Calculated properties

Crystal & System & Method & Remark & Result \\
\hline
AlH(CH$_{3}$)$_{2}$ adsorbed on the CH$_{3}$-precovered Al-terminated RuAl(100) surface (6.5 CH$_{3}$/nm²) & 1.07 nm² cell & rev-vdW-DF2 & - & shortest adsorbate-surface Al-Al bond length 2.63 angstrom; d$_{min}$(Al–Ru), adsorbate Al to surface Ru 2.79 angstrom; d$_{min}$(C–Al), adsorbate C to surface Al 2.26 angstrom; d$_{min}$(H–Al), adsorbate H to surface Al 1.67 angstrom; maximum Al–C bond distance in the adsorbate 2.08 angstrom; Al-H bond length of the adsorbed species 1.75 angstrom \\
Al(CH$_{3}$)$_{2}$* on Al$_{3}$Ta(110) (Al-terminated) with 8.6 C per nm² pre-adsorbed & 1.4 nm² cell & rev-vdW-DF2 & the surface itself rearranges; the layer rearranges into a higher form than its reference, and a lower one may exist; the layer has a lower arrangement that the search missed; may include a further rebuilding of the surface & shortest adsorbate-surface Al-Al bond length 2.80 angstrom; d$_{min}$(C–Al), adsorbate C to surface Al 2.10 angstrom; maximum Al–C bond distance in the adsorbate 2.26 angstrom; maximum C–H bond distance in the adsorbate 1.11 angstrom \\
adsorbed AlH(CH$_{3}$)$_{2}$ on Al-terminated NiAl(100) & - & rev-vdW-DF2 & some starts fell apart, so it may be short-lived & shortest adsorbate-surface Al-Al bond length 2.74 angstrom; d$_{min}$(C–Al), adsorbate C to surface Al 2.13 angstrom; d$_{min}$(H–Al), adsorbate H to surface Al 1.69 angstrom; maximum Al–C bond distance in the adsorbate 2.25 angstrom; Al-H bond length of the adsorbed species 1.82 angstrom \\
Al(N(CH3)2)2I adsorbed on Al/Cu-terminated η2-CuAl(001) (axes b < c < a) & - & rev-vdW-DF2 & - & shortest adsorbate-surface Al-Al bond length 2.56 angstrom; d$_{min}$(N–Al), adsorbate N to surface Al 2.01 angstrom; Al-N bond length of the adsorbed species 2.00 angstrom; C-N bond length of the adsorbed species 1.49 angstrom; Al-I bond length of the adsorbed species 2.60 angstrom \\